According to HSE03, the (001) face of orthorhombic YPdAl (3.8 Å thick film) (remark: doubtful: it includes the strain energy of another functional's geometry) has an E_surf of 1.3 J/m². At the HSE06 level, the (010) face of LiMgCl2Br (space group P2_1/m, monoclinic) (11.3 Å thick film) shows an E_surf of 0.2 J/m². At the rMS-RPBEl level, the (11-20) surface of YScAu2Ge2 (space group P3m1) (6.5 Å film) (remark: doubtful: it includes the strain energy of another functional's geometry) shows an E_surf of 1.3 J/m². According to PET-OMAD-S (machine-learned potential), the (101) face of WPt5Zn4 (space group P4/mmm, tetragonal) (5.5 Å thick film) has an E_surf of 1.7 J/m².